First-principles data

r²SCAN predicts that the (001) surface plane of Y2Cr2Si2C (C2/m, No. 12) (Si termination above Y) has an average surface stress (f_xx + f_yy)/2 (positive in tension) of 1.7 N/m.

r2SCAN+rVV10 predicts that the (001) surface plane of CuAu-ordered CuInSe2 (a half layer of Cu termination above Se) has an average surface stress (f_xx + f_yy)/2 (positive in tension) of 0.2 N/m.

r²SCAN predicts that the (100) surface plane of Ca6Ag16N (Im-3m, No. 229) (a half layer of Ca2Ag4 termination above 4 Ag) has an average surface stress (f_xx + f_yy)/2 (positive in tension) of 1.0 N/m.

r²SCAN gives the (20-1) surface of Sc2NiSi2 (C2/m) (ending in Sc over ScSi) an average surface stress (f_xx + f_yy)/2 (positive in tension) of 0.6 N/m.

r2SCAN+U predicts that the (101) surface plane of K2NaNiF6 (I4/mmm, No. 139) (a half layer of Na termination above K) has an average surface stress (f_xx + f_yy)/2 (positive in tension) of 0.0 N/m.

r2SCAN+rVV10 predicts that the (100) surface of Bi2O2Se (C2/c) (ending in Bi over O) has an average surface stress (f_xx + f_yy)/2 (positive in tension) of 0.5 N/m.

r²SCAN gives the (011) surface plane of BaRh2In5 (Immm, No. 71) (a half layer of Ba termination above In) an average surface stress (f_xx + f_yy)/2 (positive in tension) of 1.0 N/m.

r²SCAN predicts that the (100) surface plane of BaSr3Ti4O12 (I4mm, No. 107) (a half layer of Ti4O8 termination above BaSr3O4) has an average surface stress (f_xx + f_yy)/2 (positive in tension) of 2.4 N/m.